| Formula | Space group | Theory | Result |
|---|---|---|---|
| Nb2Ta2BaO6 | #123 | r²SCAN | r²SCAN adhesion energy per unit area on silver (111) 0.81 J/m^2; wetting ratio with the silver (111) surface calculated using the r²SCAN meta-GGA 0.45 |
| rock salt SrO | #225 | r²SCAN | r²SCAN adhesion energy per unit area on silver (111) 0.40 J/m^2; r²SCAN-calculated excess energy per unit area of the interface with Ag(111) 1.13 J/m^2; wetting ratio with the silver (111) surface calculated using the r²SCAN meta-GGA 0.22 |